First-principles data

Crystal; Symmetry; Case; Theory; Remark; Result; lab value
orthorhombic InAl3Sb4; Pmm2; -0.8% [100] uniaxial strain; vdW-DF2; -; "strain energy per atom 0.452 meV atom⁻¹; uniaxial stress σ (positive in tension) -0.516 GPa"; -
tetragonal Ga3AlP4; I-42m; -; r2SCAN; -; mean atomic volume 20.3 Å^3/atom; -
tetragonal AgGa3; P4/mmm; -; SG4; without LO-TO splitting; top zone-centre optical mode 168 1/cm; -
orthorhombic CaMn2O5; Pmmn; -; PBEsol; -; mean atomic volume 11.3 Å^3/atom; -
cubic Cs2AgTlCl6; -; -; r2SCAN; -; ω_max(Γ) of the simulation cell 239.2 1/cm; -
tetragonal Ti2Mo; P4/mmm; -; PBEsol; -; "DOS within ~0.2 eV of E_F 1.693 states/eV per atom; isotropically averaged Drude plasma energy 5.065 eV; Drude plasma frequency for light polarized in the basal plane 5.704 eV; bare c-axis plasma frequency ω_p,c 3.448 eV; direction-averaged resistivity scaling figure of merit (ρ_0λ) 6.188 10⁻¹⁶ Ω m²; resistivity–mean free path product in the basal plane 4.853 10⁻¹⁶ Ω m²"; -
rhombohedral CoPt3Al4; R3; -; PBEsol; -; lowest optical phonon frequency at Γ (imaginary shown as negative) 97.82 1/cm; -
trigonal Mg3CdO4; P3m1; -; SevenNet-l3i5+D3(BJ) (machine-learned potential); -; "G_H 34.28 GPa; E_VRH 93.29 GPa; C11 156.8 GPa; C12 90.04 GPa; C13 79.79 GPa; C33 193.7 GPa"; -
tetragonal PbMgBiH; P4/nmm; -; r2SCAN; -; DOS within ~0.2 eV of E_F 0.055 states/eV per atom; -
Sr2RuH6; Fm-3m; -; LDA; -; "⟨ε_∞⟩ 4.601; static refractive index n(0) averaged over directions 2.145; double refraction (n_e − n_o) 0.000"; -
Ti4Pt4In2BiSb; I-4; -; r2SCAN+SOC; -; mean atomic volume 20.1 Å^3/atom; -
tetragonal Ti4RhPd; P4/mmm; (001) plane strained biaxially by -1%; r2SCAN; -; "DOS within ~0.2 eV of E_F 0.608 states/eV per atom; strain energy per atom 1.762 meV atom⁻¹; average in-plane stress (σ_xx + σ_yy)/2 (tensile > 0) -1.754 GPa"; -
orthorhombic MoIr; Cmmm; -; HSE06; -; calculated E_g 0.00 eV; MoIr (Pmma): band gap 0 eV (a metal, no gap)
orthorhombic Sr2PtO4; Imma; -; HSE12; -; calculated E_g 3.15 eV; -
triclinic Cu2ScInS3Te; P1; -; HSE06; -; hole effective mass (harmonic mean over directions) 0.498 m₀; -
triclinic Ca4RuN4; P-1; -; HSE06; -; calculated direct gap E_g,dir 1.192 eV; -